Simulation summary

Formula  Case  Method  Remark  Result
isolated neutral Cu–As diatomic system  lowest electronic state found  scalar-relativistic r2SCAN  -  E$_{HOMO}$ at R = 1.2 Å -5.51 eV; E$_{HOMO}$ at R = 1.3 Å -5.70 eV; E$_{HOMO}$ at R = 1.4 Å -5.84 eV; E$_{HOMO}$ at R = 1.5 Å -5.74 eV; E$_{HOMO}$ at R = 1.6 Å -5.63 eV; E$_{HOMO}$ at R = 1.8 Å -5.50 eV
amorphous In-Ga-Zn oxide (In:Ga:Zn = 4:1:1)  O atom (bonded to 1 In, 2 Ga and 1 Zn at 1.90 to 2.33 Å), defect-free, quenched sample 2  r²SCAN  such values missed their lab check; a learned potential made the glass  C_Q(¹⁷O) 3.62 MHz; asymmetry parameter of the nuclear quadrupole interaction 0.56
amorphous indium gallium oxide with an atomic In:Ga ratio of 3:1  H on metal at interstitial H (charge -1)  HSE06 on r2SCAN geometries  such values missed their lab check, which had only other elements; a learned potential made the glass; some sites aren't minima in HSE06; some sites include a lasting rearrangement of the glass; most sites probably have a lower form  mean magnitude of the ²H quadrupolar coupling constant C_Q over 16 sites 0.066 MHz; minimum magnitude of the ²H quadrupolar coupling constant C_Q over 16 sites 0.034 MHz; magnitude of the ²H NQCC C_Q, highest of 16 sites 0.114 MHz; SD (1σ) of abs(C_Q) for ²H over 16 sites 0.020 MHz
gas-phase reaction MoCl5 + Si(NH2)3 → MoCl4 + SiCl(NH2)3  second reactant: a molecular model of a K centre, which is a threefold Si with an unpaired electron; surface modeled: silicon nitride  PBE0-D3(BJ)//ωB97X-D3(BJ)  not checked against measurements; the pair has a much lower bound form, so the molecule may stay on the site instead  H(products) − H(reactants) at 298 K -310.9 kJ mol⁻¹
the gas-phase dissociative ionization e⁻ + Mo(CO)5(PMe3) → Mo(CO)4(PMe3) + CO⁺ + 2 e⁻  -  PBE0-D3(BJ)//ωB97X-D3(BJ)  not checked against measurements  thermochemical threshold at 0 K 15.79 eV
cleavage of the Si–O bond by HF in water for the Si(OSiH$_{3}$)F$_{2}$-OSiH$_{3}$ cluster model of SiO$_{2}$  no further explicit waters, etchant at 1 mol/L, associative path  DLPNO-CCSD(T)/CBS//B3LYP-D4 plus ωB97M-V/SMD solvation  this method missed its lab check; the change with temperature is unreliable  log10 of the reaction rate per bond in 1/s from the Eyring equation at 80 °C with 1 M etchant -6.1
Sn-substituted HfO$_{2}$ (monoclinic, P21/c) with a Sn cation fraction of 3.12%  stress-free, one quasi-random Hf31SnO64 cell  r2SCAN+rVV10  -  average Z*$_{Born}$(Sn) 4.54 e; average Z*$_{Born}$(Hf) 5.13 e; average Z*$_{Born}$(O) -2.56 e
cyclic adsorbate cyclo[C(CH$_{2}$CH$_{3}$)CH$_{2}$CH$_{2}$CH$_{2}$CH$_{2}$] on a Rh(211) slab  -  rev-vdW-DF2  this method missed its lab check  formation energy ΔE$_{f}$ with respect to gaseous CH$_{4}$ and H$_{2}$ 3.98 eV